- short-circuited Mo(110)/Hf0.5Zr0.5O2(001)/Mo(110) capacitor with a polar Pca2_1 film, 8 cation planes thick, ordered alloy, bcc Mo strained to fit the film, abrupt single-domain model, polarization counted from cubic fluorite, with 1/6 O added for each outermost cation at its top interface, polarized toward the top interface: LDA on r2SCAN+rVV10 geometries (remark: not checked against measurements) change in electron barrier height at the top interface relative to the stoichiometric interface 0.13 eV
- Pt(111)/w-Al0.67Sc0.33N(0001)/Pt(111) capacitor in short circuit, 8 cation planes thick, ordered alloy with zigzag chains of the rarer cation, fcc Pt strained to fit the film, single domain, with 1 N added for each outermost cation at its top interface, polarized toward the top interface: PBEsol on r2SCAN+rVV10 geometries (remark: not checked against measurements) change in electron barrier height at the top interface relative to the stoichiometric interface -0.44 eV
- a shorted capacitor of polar (Pca21) Hf0.5Zr0.5O2 (001) between W(110) electrodes, 8 cation planes thick, ordered alloy, bcc W strained to fit the film, abrupt single-domain model, polarization counted from cubic fluorite, with 1/6 O removed for each outermost cation at its top interface, polarized away from the top interface: LDA on r2SCAN+rVV10 geometries (remark: not checked against measurements) change in electron barrier height at the top interface relative to the stoichiometric interface -0.06 eV